First-principles data

crystal  space group  system  method  remark  result
nickel monosilicide (NiSi)  Pnma, orthorhombic  unsupported (100) film with a thickness of 3.07 nm, made, 48 atomic layers, Si termination top and bottom, bulk-truncated d12(Si–Ni) = 0.87 Å  PBEsol on rescaled r2SCAN geometries  not checked against measurements  formation energy per atom relative to the parent bulk crystal at 0 K 0.118 eV per atom; (E − E_bulk)/A at 0 K (A the nominal surface area) 2.45 J/m²
NiAl  Pm-3m  free-standing 0.41 nm thick (111) film, 5 atomic layers, both faces Al-terminated  PBEsol on rescaled r2SCAN geometries  not checked against measurements  formation energy per atom relative to the bulk compound at 0 K (chemical potential of excess atoms taken from aluminum metal) 0.561 eV per atom; surface energy per nominal area at 0 K (excess atoms referenced to Al metal) 1.58 J/m²
CoSi  P213  free-standing 0.76 nm thick (111) film, 12 atomic layers, unlike faces with the top one Co-terminated and cut 0.71 Å above the next Si layer  DFT (r2SCAN)  not checked against measurements; magnetic here, unlike the bulk, perhaps spuriously  formation energy per atom relative to the parent bulk crystal at 0 K 0.405 eV per atom; (E − E_bulk)/A at 0 K (A the nominal surface area) 2.34 J/m²
titanium monoaluminide (TiAl)  P4/mmm, tetragonal  unsupported (111) film with a thickness of 0.23 nm, made, 1-atomic-layer slab, indexed in the four-atom cell setting  PBEsol on rescaled r2SCAN geometries  not checked against measurements  formation energy per atom relative to the parent bulk crystal at 0 K 1.704 eV per atom; (E − E_bulk)/A at 0 K (A the nominal surface area) 1.99 J/m²
copper (Cu)  Fm-3m, cubic  unsupported (110) film with a thickness of 1.77 nm, made, 14 ML thick  DFT (r2SCAN)  not checked against measurements  formation energy per atom relative to the parent bulk crystal at 0 K 0.145 eV per atom; (E − E_bulk)/A at 0 K (A the nominal surface area) 1.80 J/m²
Mo  Im-3m  free-standing 1.37 nm thick (111) film, 15 atomic layers  PBEsol on rescaled r2SCAN geometries  not checked against measurements  formation energy per atom relative to the parent bulk crystal at 0 K 0.476 eV per atom; (E − E_bulk)/A at 0 K (A the nominal surface area) 3.37 J/m²
titanium trialuminide (Al3Ti)  I4/mmm, tetragonal  unsupported (112) film with a thickness of 1.14 nm, made, D022 structure, 5 atomic layers  PBEsol on rescaled r2SCAN geometries  not checked against measurements  formation energy per atom relative to the parent bulk crystal at 0 K 0.287 eV per atom; (E − E_bulk)/A at 0 K (A the nominal surface area) 1.68 J/m²
tantalum monoarsenide (TaAs)  I4_1md, tetragonal  freestanding NW (wire axis ∥ [110], D = 0.8 nm), wire stoichiometry Ta7As7, 14 atoms in the 1D unit cell  PBEsol on rescaled r2SCAN geometries  not checked against measurements; partly reconstructed from the ideal cut  formation energy per atom relative to the parent bulk crystal at 0 K 0.719 eV per atom; (E − E_bulk)/A at 0 K (A the nominal surface area) 1.34 J/m²
aluminium (Al)  Fm-3m, cubic  freestanding NW (wire axis ∥ [100], D = 0.45 nm), 4 atoms per unit cell  PBEsol on rescaled r2SCAN geometries  not checked against measurements; run without spin, though it may be magnetic  formation energy per atom relative to the parent bulk crystal at 0 K 1.374 eV per atom; (E − E_bulk)/A at 0 K (A the nominal surface area) 1.54 J/m²
molybdenum monophosphide (MoP)  P-6m2, hexagonal  freestanding NW (wire axis ∥ [10-10], D = 0.63 nm), wire stoichiometry Mo6P6, 12 atoms in the 1D unit cell  DFT (r2SCAN)  not checked against measurements; partly reconstructed from the ideal cut  formation energy per atom relative to the parent bulk crystal at 0 K 1.267 eV per atom; (E − E_bulk)/A at 0 K (A the nominal surface area) 2.21 J/m²
metallic silver (Ag)  Fm-3m, cubic  freestanding NW (wire axis ∥ [100], D = 1.31 nm), 32 atoms per unit cell  PBEsol on rescaled r2SCAN geometries  not checked against measurements  formation energy per atom relative to the parent bulk crystal at 0 K 0.391 eV per atom; (E − E_bulk)/A at 0 K (A the nominal surface area) 1.22 J/m²
dinickel silicide (Ni2Si)  Pnma, orthorhombic  freestanding NW (wire axis ∥ [010], D = 0.57 nm), wire stoichiometry Ni6Si3, 9 atoms in the 1D unit cell  PBEsol on rescaled r2SCAN geometries  not checked against measurements  formation energy per atom relative to the parent bulk crystal at 0 K 1.182 eV per atom; (E − E_bulk)/A at 0 K (A the nominal surface area) 2.56 J/m²
copper dialuminide (CuAl2)  I4/mcm, tetragonal  freestanding NW (wire axis ∥ [110], D = 1.48 nm), wire stoichiometry Al68Cu34, 102 atoms in the 1D unit cell  PBEsol on rescaled r2SCAN geometries  not checked against measurements  formation energy per atom relative to the parent bulk crystal at 0 K 0.362 eV per atom; (E − E_bulk)/A at 0 K (A the nominal surface area) 1.49 J/m²
iridium (Ir)  Fm-3m, cubic  unsupported (111) film with a thickness of 4 nm, made, 18 ML thick  RPBE on rescaled r2SCAN geometries  not checked against measurements  formation energy per atom relative to the parent bulk crystal at 0 K 0.095 eV per atom; (E − E_bulk)/A at 0 K (A the nominal surface area) 2.09 J/m²
niobium monophosphide (NbP)  I4_1md, tetragonal  unsupported (112) film with a thickness of 0.44 nm, made, 4 atomic planes, top and bottom surfaces differ, upper one terminated by Nb  RPBE on rescaled r2SCAN geometries  not checked against measurements  formation energy per atom relative to the parent bulk crystal at 0 K 0.760 eV per atom; (E − E_bulk)/A at 0 K (A the nominal surface area) 1.64 J/m²
RhSi  Pnma  free-standing 1.06 nm diameter [010] nanowire, 20 atoms per repeat, as Rh10Si10  RPBE on rescaled r2SCAN geometries  not checked against measurements; partly reconstructed from the ideal cut  formation energy per atom relative to the parent bulk crystal at 0 K 0.631 eV per atom; (E − E_bulk)/A at 0 K (A the nominal surface area) 1.92 J/m²
zirconium(III) nitride (ZrN)  Fm-3m, cubic  freestanding NW (wire axis ∥ [100], D = 0.78 nm), wire stoichiometry Zr9N9, 18 atoms in the 1D unit cell  RPBE on rescaled r2SCAN geometries  not checked against measurements  formation energy per atom relative to the parent bulk crystal at 0 K 0.604 eV per atom; (E − E_bulk)/A at 0 K (A the nominal surface area) 1.54 J/m²
cobalt metal (Co)  P6_3/mmc, hexagonal  unsupported (0001) film with a thickness of 0.79 nm, made, 4 ML thick  RPBE on rescaled PBEsol geometries  not checked against measurements  formation energy per atom relative to the parent bulk crystal at 0 K 0.315 eV per atom; (E − E_bulk)/A at 0 K (A the nominal surface area) 1.84 J/m²
ruthenium monosilicide (RuSi)  Pm-3m, cubic  freestanding NW (wire axis ∥ [110], D = 0.55 nm), wire stoichiometry Ru4Si4, 8 atoms in the 1D unit cell  DFT (r2SCAN)  not checked against measurements; magnetic here, unlike the bulk, perhaps spuriously  formation energy per atom relative to the parent bulk crystal at 0 K 1.508 eV per atom; (E − E_bulk)/A at 0 K (A the nominal surface area) 2.70 J/m²
rhodium aluminide (RhAl)  Pm-3m, cubic  freestanding NW (wire axis ∥ [110], D = 0.49 nm), wire stoichiometry Al3Rh3, 6 atoms in the 1D unit cell  RPBE on rescaled r2SCAN geometries  not checked against measurements  formation energy per atom relative to the parent bulk crystal at 0 K 1.469 eV per atom; (E − E_bulk)/A at 0 K (A the nominal surface area) 2.12 J/m²
nickel disilicide (NiSi2)  Fm-3m, cubic  unsupported (110) film with a thickness of 1.14 nm, made, 6 ML thick  DFT (r2SCAN)  not checked against measurements  formation energy per atom relative to the parent bulk crystal at 0 K 0.171 eV per atom; (E − E_bulk)/A at 0 K (A the nominal surface area) 1.21 J/m²
cobalt monoaluminide (CoAl)  Pm-3m, cubic  unsupported (100) film with a thickness of 2.96 nm, made, atomic layers: 21, termination: Al on both faces  RPBE on rescaled PBEsol geometries  not checked against measurements  formation energy per atom relative to the bulk compound at 0 K (chemical potential of excess atoms taken from aluminum metal) 0.060 eV per atom; surface energy per nominal area at 0 K (excess atoms referenced to Al metal) 1.22 J/m²
ruthenium monoaluminide (RuAl)  Pm-3m, cubic  freestanding NW (wire axis ∥ [110], D = 0.49 nm), wire stoichiometry Al3Ru3, 6 atoms in the 1D unit cell  RPBE on rescaled r2SCAN geometries  not checked against measurements; partly reconstructed from the ideal cut  formation energy per atom relative to the parent bulk crystal at 0 K 1.710 eV per atom; (E − E_bulk)/A at 0 K (A the nominal surface area) 2.47 J/m²
wolfram (W)  Im-3m, cubic  freestanding NW (wire axis ∥ [111], D = 0.94 nm), 12 atoms per unit cell  PBEsol on rescaled r2SCAN geometries  not checked against measurements  formation energy per atom relative to the parent bulk crystal at 0 K 1.632 eV per atom; (E − E_bulk)/A at 0 K (A the nominal surface area) 3.90 J/m²
titanium disilicide (TiSi2)  Fddd, orthorhombic  unsupported (001) film with a thickness of 1.07 nm, made, a < b < c, 5 atomic layers thick  DFT (r2SCAN)  not checked against measurements; magnetic here, unlike the bulk, perhaps spuriously  formation energy per atom relative to the parent bulk crystal at 0 K 0.329 eV per atom; (E − E_bulk)/A at 0 K (A the nominal surface area) 2.01 J/m²
Pd2Si  P-62m  free-standing 0.32 nm thick (11-20) film, 5 atomic layers, unlike faces with the top one Pd-terminated and cut 0.44 Å above the next Pd layer  DFT (r2SCAN)  not checked against measurements  formation energy per atom relative to the parent bulk crystal at 0 K 0.853 eV per atom; (E − E_bulk)/A at 0 K (A the nominal surface area) 1.56 J/m²
scandium trialuminide (Al3Sc)  Pm-3m, cubic  freestanding NW (wire axis ∥ [110], D = 0.95 nm), wire stoichiometry Al18Sc6, 24 atoms in the 1D unit cell  RPBE on rescaled r2SCAN geometries  not checked against measurements  formation energy per atom relative to the parent bulk crystal at 0 K 0.606 eV per atom; (E − E_bulk)/A at 0 K (A the nominal surface area) 1.32 J/m²
osmium (Os)  P6_3/mmc, hexagonal  unsupported (10-10) film with a thickness of 1.9 nm, made, slab of 16 atomic layers cleaved to leave Os 0.79 Å above the underlying plane on each face  PBEsol on rescaled r2SCAN geometries  not checked against measurements  formation energy per atom relative to the parent bulk crystal at 0 K 0.353 eV per atom; (E − E_bulk)/A at 0 K (A the nominal surface area) 3.85 J/m²
columbium (Nb)  Im-3m, cubic  freestanding NW (wire axis ∥ [111], D = 0.75 nm), 7 atoms per unit cell  PBEsol on rescaled r2SCAN geometries  not checked against measurements  formation energy per atom relative to the parent bulk crystal at 0 K 1.508 eV per atom; (E − E_bulk)/A at 0 K (A the nominal surface area) 2.54 J/m²
AlIr  Pm-3m, cubic  freestanding NW (wire axis ∥ [110], D = 0.8 nm), wire stoichiometry Al8Ir8, 16 atoms in the 1D unit cell  DFT (r2SCAN)  not checked against measurements  formation energy per atom relative to the parent bulk crystal at 0 K 1.192 eV per atom; (E − E_bulk)/A at 0 K (A the nominal surface area) 2.86 J/m²
elemental tantalum (Ta)  Im-3m, cubic  freestanding NW (wire axis ∥ [100], D = 0.46 nm), 3 atoms per unit cell  RPBE on rescaled r2SCAN geometries  not checked against measurements  formation energy per atom relative to the parent bulk crystal at 0 K 2.533 eV per atom; (E − E_bulk)/A at 0 K (A the nominal surface area) 2.52 J/m²
titanium(III) nitride (TiN)  Fm-3m, cubic  unsupported (100) film with a thickness of 0.42 nm, made, 2 ML thick  PBEsol on rescaled r2SCAN geometries  not checked against measurements  formation energy per atom relative to the parent bulk crystal at 0 K 0.434 eV per atom; (E − E_bulk)/A at 0 K (A the nominal surface area) 1.57 J/m²